Mg2VO4 (Fd-3m), Li substituting for V, 12.5% Li
functional: DFT (r2SCAN)
unit-cell edge length a: 8.359 Å
average of the 4 shortest interatomic distances from the doping site: 2.076 Å
relative change in volume per atom: 1.147 %

Ni$_{2}$AuInSb (P3m1, #156), neutral native Ni interstitial ($\mathrm{Ni_{i}}$), supercell of 45 atoms
functional: DFT (LDA)
near-Fermi-level density of states (DOS, window half-width ≈ 0.4 eV): 0.462 states/eV per atom

ordered Ba$_{1.5}$Ca$_{0.5}$GeO$_{4}$ (P-3m1, #164), Cl-on-O substitution (ClO) (2-fold site), on 1 of 16 sublattice sites
functional: DFT (r2SCAN)
substitution energy E$_{sub}$: 3.55 eV

Pb$_{4}$SnZnTe$_{6}$ (P1, #1), neutral Sn-on-Pb antisite (SnPb) (site 4 of 4), supercell of 36 atoms
functional: hybrid DFT (HSE06)
calculated largest eigenvalue gap in the neighborhood of the Fermi level: 0.546 eV
calculated energy of the lowest unoccupied state relative to the highest occupied state: 0.546 eV

LiBa$_{3}$Ta$_{2}$O$_{9}$ (P-3m1, #164), Zr-on-Ta substitution (ZrTa), on 1 of 6 sublattice sites
functional: MACE-MPA-0 (machine-learned potential)
substitution energy E$_{sub}$: 2.50 eV

Sr$_{2}$SbSnP (P2$_{1}$/m, #11), (010) slab, 13.2-Å-thick slab
functional: HISS
calculated E$_{g}$: 0.77 eV

CrNi$_{5}$ (P4/mmm, #123)
functional: DFT (LDA)
net magnetic moment μ: 0.00 μB/atom

BaCu$_{2}$Al (Pmmn, #59), (010) slab, 10.4-Å-thick slab
functional: vdW-DF2
WF: 3.21 eV

NbSi4C5 (I-4m2), Ge substituting for C (site 2 of 3), 1 in 25
functional: HISS
near-Fermi-level density of states (DOS, window half-width ≈ 0.4 eV): 0.223 states/eV per atom

BaPdP (I4$_{1}$md, #109), (110) slab, 12.4-Å-thick slab
functional: SCAN+rVV10
remark: doubtful: it includes the strain energy of another functional's geometry
γ$_{surf}$: 0.79 J/m²

Y$_{2}$Pd$_{3}$CuGa$_{4}$ (P-4m2, #115), neutral Ga vacancy (VGa) (site 1 of 3), 30-atom supercell, referenced to the pure elements
functional: DFT (PBEsol)
formation energy: 1.45 eV

Mg4RhNi (P4/mmm), (110) surface, 6.6 Å film
functional: DFT (PBEsol)
calculated E$_{g}$: 0.00 eV

Li$_{2}$YO$_{6}$I (R-3, #148)
functional: DFT (r2SCAN)
conduction-band effective mass: 0.99 m_0

TiPd$_{4}$ (I4/m, #87), (110) slab, 4.4-Å-thick slab
functional: vdW-DF-cx
WF: 4.68 eV

W$_{2}$Ru$_{3}$Ir$_{3}$ (Pm, #6)
functional: DFT (PBEsol)
near-Fermi-level density of states (DOS, window half-width ≈ 0.4 eV): 0.554 states/eV per atom

Li$_{3}$SbNi$_{2}$O$_{6}$ (C2/m, #12), (010) slab, 8.9-Å-thick slab
functional: r2SCAN+rVV10
net magnetic moment μ: 0.33 μB/atom